## Ag12Mo4O17 (R-3m)
r2SCAN+U results
heat of formation: -1.0 eV atom⁻¹

## Ti6GaC5Sb (P-6m2)
r²SCAN results
heat of formation: -0.8 eV atom⁻¹

## Mo7S13 (Pmma)
r2SCAN+D4 results
heat of formation: -0.9 eV atom⁻¹

## PbIn15O24 (P-1)
HSE06 results
heat of formation: -1.6 eV atom⁻¹

## chalcopyrite cadmium tin arsenide
HSE06 results
heat of formation: -0.2 eV atom⁻¹
experimental value: formation enthalpy = -60.7 kJ/mol

## Bi15Te22 (Cm)
r2SCAN+rVV10 results
heat of formation: -0.2 eV atom⁻¹

## Nb6Ni8Sn9 (F-43m)
r²SCAN results
heat of formation: -0.3 eV atom⁻¹

## NaCdZn2GaSe4S (P2_12_12_1)
r²SCAN results
heat of formation: -0.9 eV atom⁻¹

## Sr3Rh2 (P4/mbm)
r²SCAN results
heat of formation: -0.1 eV atom⁻¹

## La2AuSi2 (C2/m)
r²SCAN results
heat of formation: -0.9 eV atom⁻¹

## RuP (P-1)
r²SCAN results
heat of formation: -0.6 eV atom⁻¹

## Ca19Pb3HgSn6As8Se16 (R-3m)
r2SCAN+rVV10 results
heat of formation: -1.6 eV atom⁻¹

## Al4TaN5 (P3m1)
r²SCAN results
heat of formation: -1.4 eV atom⁻¹

## ZrCoNiGaAl4 (I4mm)
r²SCAN results
heat of formation: -0.6 eV atom⁻¹

## BaInAsTe (P2_1/c)
r2SCAN+rVV10 results
heat of formation: -1.0 eV atom⁻¹

## Pb3CdS4 (R-3m)
r2SCAN+rVV10 results
heat of formation: -0.7 eV atom⁻¹

## Hf2Si2TeSe (P4mm)
r2SCAN+rVV10 results
heat of formation: -1.0 eV atom⁻¹

## Ti2FeCo3GaGe (P4/nmm)
r²SCAN results
heat of formation: -0.4 eV atom⁻¹

## NaAl2TaN4 (R-3m)
r2SCAN+rVV10 results
heat of formation: -1.3 eV atom⁻¹

## Li7Nb9O18 (P6_3/mmc)
r²SCAN results
heat of formation: -2.6 eV atom⁻¹

## TlYSe2 (P-3m1)
HSE06+D3 results
heat of formation: -1.6 eV atom⁻¹

## Cs13NaMgGe16 (P2_1/c)
r²SCAN results
heat of formation: -0.3 eV atom⁻¹

## Ta4V2Re4O29 (R32)
r2SCAN+rVV10 results
heat of formation: -2.3 eV atom⁻¹

## Sc2(CO3)3 (R-3c)
HSE06 results
heat of formation: -2.3 eV atom⁻¹